Simulation summary

Compound  Symmetry  System  Method  Remark  Result  experimental value
V2STe2  P3m1  -3.6% biaxial strain in the (0001) plane  DFT-PBE  -  mean in-plane stress (negative in compression) -8.735 GPa  -
Ti2ZrPb3O9  Pm  -  SCAN  doubtful: it includes the strain energy of another functional's geometry  E_form -2.66 eV/atom  -
SiSn  Pmma  -  DFT-PBEsol  doubtful: the k-mesh, or the interpolation on it, may be too coarse  density of states N(E) averaged over approximately EF ± 0.2 eV 0.386 states/eV per atom; average Fermi velocity 10.12 10⁵ m/s  -
La2GeBr2  R-3m  -  r2SCAN+D3(BJ)  -  ρ_calc 5.065 g/cm3; average nearest-neighbor distance 3.074 Å; cell length a 4.405 Å; c-axis length 29.87 Å; mean distance d_avg of the 3 nearest atoms from the Br site 3.095 Å  -
Hf4Zr3C3N4  I4mm  -2% uniaxial strain along [100]  DFT-PBE  -  c-axis length 32.41 Å; ρ_calc 10.55 g/cm3; average nearest-neighbor distance 2.283 Å; smallest first-neighbour distance of carbon 2.267 Å; longest C bond length in the first coordination shell 2.327 Å; mean ε_trans 0.455 %  -
SnI2  R-3m  -  rVV10  -  atomic volume 41.4 Å³/atom  -
NbW3S4Te4  P3m1  +2.4% biaxial strain in the (0001) plane, other dimensions held  r2SCAN+D3(BJ)  -  strain energy per atom 15.59 meV/atom; mean in-plane stress (negative in compression) 4.752 GPa  -
VSnS4  P2/m  -  DFT (LDA)  not the ground state; doubtful: it includes the strain energy of another functional's geometry  E_form -0.69 eV/atom  -
Ti4NbN5  I4/m  -1.5% biaxial strain in the (001) plane  DFT-PBE  -  strain energy per atom 9.838 meV/atom; mean in-plane stress (negative in compression) -11.00 GPa  -
AlZn2CuSe4  I-42m  -  DFT-PBE  -  theoretical Eg (direct) 0.821 eV  -
Sn3InAu  Cc  +1% biaxial strain in the (100) plane  DFT-PBE  -  cell length a 12.06 Å; cell length b 6.788 Å; c-axis length 6.457 Å; ρ_calc 8.392 g/cm3; average nearest-neighbor distance 2.910 Å; smallest first-neighbour distance of gold 2.892 Å  -
Cs2PbGeBr6  Fm-3m  on the lattice of Cs2PbGeCl6  hybrid DFT (HSE06)  -  theoretical Eg (direct) 0.596 eV  -
Cu2CaO2  I4_1/amd  +1.6% uniaxial strain along [110]  DFT-PBE  -  strain energy per atom 0.235 meV/atom  -
cubic double perovskite barium iron molybdenum oxide  -  -0.75% uniaxial strain along [111]  DFT-PBEsol  -  net spin moment 0.40 μB/atom  unstrained Ba2FeMoO6 (double perovskite, Fm-3m): saturation moment per atom 0.3 μB (polycrystal, high-field value, low temperature, SQUID magnetometry)
CdFeTe2  P-4m2  +3% biaxial strain in the (001) plane  DFT-PBE  -  theoretical Eg 0.00 eV  -
4H-germanium  P6_3/mmc  -  DFT-PBE  -  Hill-averaged shear modulus GH 42.73 GPa; polycrystalline Young's modulus (Hill) 103.7 GPa; energy per atom referenced to the P43212 structure -133.3 meV/atom; Poisson's ratio νH in the Hill approximation 0.213; theoretical Vickers hardness (Hv, empirical model) 6.451 GPa; longitudinal acoustic velocity (polycrystalline average) 4.827 km s⁻¹  Ge (Fd-3m): shear modulus 55 GPa (polycrystal, 298 K), Young's modulus 132 GPa, Poisson's ratio 0.28, longitudinal speed of sound 5.18 km/s (293 K); Ge (diamond, Fd-3m): Vickers hardness 780 kgf/mm²